Task: estimate the DFT-r2SCAN result for tetragonal magnesium phosphide (MgP4) (P41212).
Answer: density of states effective mass for electrons 3.9 m_e, conduction band effective density of states Nc at room temperature 1.9e+20 cm^-3, ΔE to next CB 0.00 eV, effective mass (holes) 2.2 m_e, mdh* 6.8 m_e and valence-band effective DOS at room temperature 4.4e+20 cm^-3

Task: estimate the DFT-r2SCAN result for rhombohedral calcium gold nitride (Ca2AuN) (R3m).
Answer: density of states effective mass for electrons 0.71 m_e, conduction band effective density of states Nc at room temperature 1.5e+19 cm^-3, ΔE to next CB 2.04 eV, effective mass (holes) 3.5 m_e, mdh* 12 m_e and valence-band effective DOS at room temperature 1.1e+21 cm^-3

Task: estimate the DFT-r2SCAN result for tetragonal hafnium titanium palladium nitride (Hf2TiPdN) (P4/mmm).
Answer: occupation n_2p per N atom 4.1 and occupied N 2p band centre relative to EF -5.62 eV

Task: estimate the r2SCAN+rVV10 result for Cs2NaAuBr6 (I4/mmm).
Answer: electric field gradient Vzz at Cs 3.58 ×10²¹ V/m², asymmetry parameter η of the Cs EFG tensor 0.00, modulus of the cesium nuclear quadrupole coupling e²Qq/h 0.297 MHz, highest nuclear quadrupole resonance frequency of cesium 0.064 MHz, electric field gradient Vzz at Na -2.26 ×10²¹ V/m² and asymmetry parameter η of the Na EFG tensor 0.00

Q: What does DFT-r2SCAN give for tetragonal intermetallic Y4AgZn (P4/mmm)?
A: The log-log slope of magnetic moment versus volume is -0.57 and the bulk modulus B is 54.3 GPa.

Task: estimate the r2SCAN+rVV10 result for orthorhombic tin telluride (SnTe) (Cmcm).
Answer: elastic stiffness C11 79.8 GPa, elastic stiffness C12 3.0 GPa, elastic stiffness C13 44.9 GPa, elastic stiffness C22 51.2 GPa, elastic stiffness C23 -1.8 GPa and elastic stiffness C33 74.0 GPa

Q: What does r2SCAN+rVV10 give for monoclinic cesium copper manganese telluride (CsCu2Mn3Te6) (C2/m)?
A: The electric field gradient Vzz at Cs is 7.14 ×10²¹ V/m², the asymmetry parameter η of the Cs EFG tensor is 0.57, the modulus of the cesium nuclear quadrupole coupling e²Qq/h is 0.593 MHz, the highest nuclear quadrupole resonance frequency of cesium is 0.123 MHz, the electric field gradient Vzz at Cu is 1.18 ×10²¹ V/m² and the asymmetry parameter η of the Cu EFG tensor is 0.57.

Task: estimate the DFT-r2SCAN result for NiPt4Zn5 (P4/mmm).
Answer: total DOS at the Fermi energy calculated with SOC 0.24 per eV per atom and SOC-corrected cohesive energy 3.77 eV/atom

Q: What does r2SCAN+U give for Rb2PbCuF6 (I4/m)?
A: The distance to the convex hull is 37 meV per atom, the theoretical density is 5.36 g/cm3 and the formation energy with SOC is -2.498 eV/atom.

Task: estimate the r2SCAN shifted to the HSE06 gap result for monoclinic radium europium fluoride (RaEuF5) (C2/c).
Answer: photon energy hν at the 1 per micron onset of direct absorption 5.27 eV, computed blueshift of the absorption onset from the bandgap 0.01 eV, photon energy hν at the 10 per micron onset of direct absorption 6.71 eV, linear absorption coefficient (direct transitions, 589 nm) 0.00 per μm and theoretical maximum power conversion efficiency of a 0.5 μm thick solar cell from direct absorption 0.0 %

Task: estimate the DFT-r2SCAN result for tetragonal La4Cu3O4Se4 (I-42m).
Answer: elastic stiffness C11 148 GPa, elastic stiffness C12 51.5 GPa, elastic stiffness C13 56.0 GPa, elastic stiffness C33 82.1 GPa, elastic stiffness C44 38.7 GPa and elastic stiffness C66 50.4 GPa

Experiment gives PbBi2S4 (Pnma) a density of 7.04 g/cm³ (galenabismuthite, 298 K) and a bulk modulus of 43.9 GPa (galenobismutite, single crystal, single-crystal X-ray diffraction).
Q: What does r2SCAN+rVV10 give for orthorhombic lead bismuth sulfide (PbBi2S4) (Pnma)?
A: The shear modulus is 22.5 GPa, the Young's modulus of elasticity is 55.1 GPa, the Poisson ratio (ν) is 0.23, the theoretical density is 7.15 g/cm3, the bulk modulus B is 25.9 GPa and the elastic anisotropy (universal index) is 1.9.

Q: What does r2SCAN+rVV10 give for orthorhombic rubidium yttrium magnesium telluride (RbYMgTe3) (Cmcm)?
A: The density of states effective mass for electrons is 0.70 m_e, the conduction band effective density of states Nc at room temperature is 1.5e+19 cm^-3, the ΔE to next CB is 0.19 eV, the effective mass (holes) is 0.61 m_e, the mdh* is 0.92 m_e and the valence-band effective DOS at room temperature is 2.2e+19 cm^-3.

Q: What does r2SCAN+U give for CoPO4 (Pna21)?
A: The elastic stiffness C11 is 33.0 GPa, the elastic stiffness C12 is 12.2 GPa, the elastic stiffness C13 is 9.4 GPa, the elastic stiffness C22 is 27.2 GPa, the elastic stiffness C23 is 7.8 GPa and the elastic stiffness C33 is 22.2 GPa.

Q: What does r2SCAN+rVV10 give for monoclinic rubidium strontium neptunium selenide (Rb3Sr2NpSe6) (C2/m)?
A: The formation energy per atom is -1.76 eV/atom.

Q: What does DFT-r2SCAN give for LiPO3 (P21/c)?
A: The shortest P–O distance is 1.48 angstrom and the shortest Li–O distance is 1.91 angstrom.